First-principles data

Na3Ba3Bi2Sb (P-62m) / r2SCAN+rVV10 / conduction-band effective mass: 0.37 m₀
Ba2BiTaO6 (C2/m) / r²SCAN / conduction-band effective mass: 0.55 m₀
NaPbAs (P63mc) / r²SCAN / conduction-band effective mass: 0.25 m₀
Tl2YSbS4 (P2/m) / PBE / conduction-band effective mass: 0.26 m₀
Li2ZrTeO6 (R3) / r²SCAN / conduction-band effective mass: 0.78 m₀
KLiGa2Sb2 (P3m1) / r2SCAN+rVV10 / conduction-band effective mass: 0.33 m₀
2H-cadmium iodide / r²SCAN / conduction-band effective mass: 0.53 m₀
3R-molybdenum ditelluride / r2SCAN+D4 / conduction-band effective mass: 0.71 m₀
AgMgInCl6 (P312) / r²SCAN / conduction-band effective mass: 0.61 m₀
KSnSb (R-3m) / r2SCAN+rVV10 / conduction-band effective mass: 0.29 m₀
indium monotelluride (C2/m) / r2SCAN+rVV10 / conduction-band effective mass: 0.27 m₀ [observed: InTe (tetragonal, I4/mcm): electron mass = 0.09 m_e]
LaGaN2 (I-42d) / r²SCAN / conduction-band effective mass: 0.66 m₀
chalcopyrite zinc germanium arsenide / r²SCAN / conduction-band effective mass: 0.05 m₀
MoTe4Br (P-1) / r²SCAN / conduction-band effective mass: 0.50 m₀
B2SeS (R3m) / r2SCAN+rVV10 / conduction-band effective mass: 0.43 m₀
indium monosulfide (I4/mmm) / r2SCAN+rVV10 / conduction-band effective mass: 0.33 m₀ [observed: InS (orthorhombic, Pnnm): electron mass = 0.4 m_e]
K2Al2Sb2O7 (P-3m1) / r²SCAN / conduction-band effective mass: 0.72 m₀
antimony(III) chloride (P63/mmc) / r2SCAN+D4 / conduction-band effective mass: 1.30 m₀
Sb2S2BrCl (Pmn21) / r²SCAN / conduction-band effective mass: 0.57 m₀
Mg2CdP2 (P-3m1) / r²SCAN / conduction-band effective mass: 0.31 m₀
Bi6O4S5 (I4/mmm) / r2SCAN+rVV10 / conduction-band effective mass: 0.25 m₀
Li7AuN2 (Cmmm) / r2SCAN+rVV10 / conduction-band effective mass: 0.13 m₀
NaCuHfSeS2 (Cmcm) / r²SCAN / conduction-band effective mass: 0.69 m₀
LiPbSeBr (P4/nmm) / r²SCAN / conduction-band effective mass: 0.25 m₀
rock-salt MgSe (Fm-3m) / r²SCAN / conduction-band effective mass: 0.31 m₀
Tl2BaMo2O8 (R-3m) / r²SCAN / conduction-band effective mass: 2.55 m₀
rock-salt silver bromide / r2SCAN+rVV10 / conduction-band effective mass: 0.22 m₀ [observed: electron mass = 0.287 m_e]
HgCdV4O12 (P-1) / r²SCAN / conduction-band effective mass: 4.62 m₀
Si2IBr (P3m1) / r2SCAN+D4 / conduction-band effective mass: 0.32 m₀
SbSeI (F-43m) / r2SCAN+rVV10 / conduction-band effective mass: 0.40 m₀
Zn3InGaS5 (R3m) / r2SCAN+rVV10 / conduction-band effective mass: 0.83 m₀
Sn2Nb2O7 pyrochlore / r²SCAN / conduction-band effective mass: 1.11 m₀